Simulation summary

ωB97X-D3(BJ) run on gaseous Li(OH), name: hydroxolithium finished: distance between the lithium and oxygen atoms = 1.579 angstrom
ωB97X-D3(BJ) run on gaseous Li(dmae), name: (2-dimethylaminoethoxo)lithium finished: distance between the lithium and oxygen atoms = 1.697 angstrom, distance between the lithium and nitrogen atoms = 2.030 angstrom, θ_N-Li-O = 97 deg